Simulation summary

Experimentally, undoped ZnLi2GeS4 (β, monoclinic, Pc) has a band gap of 3.49 eV. We ran vdW-DF2 on a Si-on-Ge substitution in ZnLi2GeS4 (Pc, #7) (1 in 8) and found that its calculated largest gap near EF is 2.838 eV and its calculated E_LUMO − E_HOMO is 2.838 eV.

When a neutral missing Al atom (next to 3 Al, 12 Co and 1 Ti) in Al2Co8WTi (P3m1, #156) (36-atom cell) is calculated with PBEsol, the electronic DOS in a window of about ±0.4 eV centered on the Fermi energy is 1.271 states/eV per atom, the spin polarization near the Fermi level is -9.06 %, the total spin magnetic moment of the cell is 8.277 μB and the maximum local spin moment is 0.778 μB.

When Cs2Fe2IBr5 (Cm) is calculated with PBEsol+DMFT, the calculated E_gap is 2.5 eV.

When a Sc-on-Ti substitution (next to 1 Ga, 12 Mn and 3 Ti) in GaMn8Ti3 (P3m1, #156) (1 in 9) is calculated with LDA, the electronic DOS in a window of about ±0.4 eV centered on the Fermi energy is 1.149 states/eV per atom.